{"formula": "hexagonal intermetallic Pd3Ga", "sg": "#194", "case": "(20-21) face", "xc": "r2SCAN", "work function [eV]": 4.74}
{"formula": "Zn4WN4Te", "sg": "I-4", "xc": "DD-RSH-CAM with spin-orbit coupling", "computed smallest vertical gap relative to the band gap Eg, both from DD-RSH-CAM [eV]": 0.17}
{"formula": "Li2Ga2Ge2Si8Se2S", "sg": "P-3m1", "xc": "r2SCAN+rVV10", "computed minimum vertical gap between the valence and conduction bands [eV]": 0.72}
{"formula": "orthorhombic LiAl6Sb6I", "sg": "#31", "xc": "r2SCAN+rVV10", "theoretical density [g/cc]": 4.12, "energy relative to competing phases [meV atom⁻¹]": 42, "energy of cohesion [eV atom⁻¹]": 3.38}
{"formula": "triclinic Ge7SbO15F", "sg": "#1", "case": "(-111) face", "xc": "r2SCAN", "remark": "may be polar", "surface formation energy [J m⁻²]": 0.82}
{"formula": "monoclinic Si19C21", "sg": "#5", "xc": "r2SCAN", "formation energy [eV atom⁻¹]": -0.21}
{"formula": "La5RhTe4", "sg": "C2/m", "xc": "r2SCAN+rVV10", "shear modulus of elasticity [GPa]": 26, "Young's modulus E [GPa]": 68}
{"formula": "IrWO6", "sg": "P21/c", "xc": "r2SCAN", "equilibrium crystal shape (ECS) elongation": 1, "flatness of the equilibrium crystal shape": 1.33, "area fraction of the dominant facet family in the Wulff shape [%]": 44, "average surface energy of the equilibrium crystal shape [J m⁻²]": 0.71, "formation energy of a 5 nm nanoparticle [eV atom⁻¹]": -1.325, "Wulff shape sphericity Ψ": 0.87}
{"formula": "orthorhombic zirconium rhodium germanide (ZrRhGe2)", "sg": "#55", "xc": "r2SCAN", "bulk modulus B [GPa]": 162}
{"formula": "monoclinic Cs2RbBi2Ta3O12", "sg": "#8", "xc": "r2SCAN+rVV10", "computed minimum vertical gap between the valence and conduction bands [eV]": 3.55}
{"formula": "monoclinic zinc gallium sulfide (Zn2Ga2S5)", "sg": "#4", "xc": "r2SCAN", "cell volume per atom [Å^3/atom]": 20.8}
{"formula": "tetragonal scandium copper arsenide (ScCu4As2)", "sg": "#136", "case": "He in an interstitial position", "xc": "r2SCAN", "change in total magnetic moment of the cell on adding one He atom [Bohr magnetons]": 0.00}
{"formula": "hexagonal (H3O)3(NO2)(NO3)4", "sg": "#173", "xc": "r2SCAN+rVV10", "theoretical density [g/cc]": 1.88, "energy relative to competing phases [meV atom⁻¹]": 26, "energy of cohesion [eV atom⁻¹]": 3.62}
{"formula": "rhombohedral copper hafnium tantalum oxide (Cu3HfTa3O12)", "sg": "#148", "case": "(10-11) face", "xc": "r2SCAN", "surface formation energy [J m⁻²]": 1.28}
{"formula": "Pt15TcS16", "sg": "C2/m", "xc": "r2SCAN", "formation energy [eV atom⁻¹]": -0.45}
{"formula": "CsLi3Si4O10", "sg": "C2/m", "xc": "r2SCAN+rVV10", "theoretical density [g/cc]": 2.86, "energy relative to competing phases [meV atom⁻¹]": 3, "energy of cohesion [eV atom⁻¹]": 5.82}